Computed values

Compound	Symmetry	Case	Functional	Remark	Result
cubic AlRu3	Fm-3m	-	DFT-PBEsol	-	near-Fermi-level density of states (DOS, window half-width ≈ 0.2 eV) 0.955 states/eV per atom; average vF 2.181 10⁵ m/s; near-EF spin polarization -3.39 %; maximum spin magnetic moment on a single atom 0.872 μB
tetragonal AsCu3Se4	I-42m	[110]–[001] shear strain: +1.5%	MS-B86bl	-	near-Fermi-level density of states (DOS, window half-width ≈ 0.2 eV) 0.263 states/eV per atom
Mo4N3	R-3m	-	SOGGA	-	near-Fermi-level density of states (DOS, window half-width ≈ 0.2 eV) 0.617 states/eV per atom
tetragonal BiCuOPd	P4/nmm	-	WC	-	near-Fermi-level density of states (DOS, window half-width ≈ 0.2 eV) 0.517 states/eV per atom
YCu5Sb	P4/mmm	on the lattice of YPd5Sb	DFT-PBEsol	-	near-Fermi-level density of states (DOS, window half-width ≈ 0.2 eV) 0.524 states/eV per atom
A15 V3Ga	Pm-3n	on the lattice of V3Al	DFT-HSE06	-	near-Fermi-level density of states (DOS, window half-width ≈ 0.2 eV) 0.610 states/eV per atom; near-EF spin polarization -66.82 %
hexagonal Ti	P6/mmm	ε = +2.4% along [1-100], all other strain components zero	vdW-DF-cx	doubtful: the average over energy may be far from the value at the Fermi level itself, and can even change the other way	near-Fermi-level density of states (DOS, window half-width ≈ 0.2 eV) 1.029 states/eV per atom
orthorhombic GeSiTa2	Cmmm	-	OFR2	-	near-Fermi-level density of states (DOS, window half-width ≈ 0.2 eV) 0.421 states/eV per atom; average vF 7.329 10⁵ m/s
tetragonal CuY3Zn2	P4/mmm	-	AM05	-	near-Fermi-level density of states (DOS, window half-width ≈ 0.2 eV) 0.993 states/eV per atom
monoclinic Si3Sr2Zn	Cm	in the unit cell of Sr2ZnAl3	DFT-r2SCAN	doubtful: a control may not isolate what it is meant to, or may not be quite as described	near-Fermi-level density of states (DOS, window half-width ≈ 0.2 eV) 0.397 states/eV per atom
trigonal As2GaIn2Sb	P3m1	ε = +1.6% along [0001], all other strain components zero	DFT-PBEsol	-	near-Fermi-level density of states (DOS, window half-width ≈ 0.2 eV) 0.076 states/eV per atom; strain energy per atom 2.336 meV atom⁻¹; uniaxial stress (tension positive) 1.613 GPa
hexagonal CSi2Ti6	P-62m	-	DFT (LDA)	-	near-Fermi-level density of states (DOS, window half-width ≈ 0.2 eV) 0.384 states/eV per atom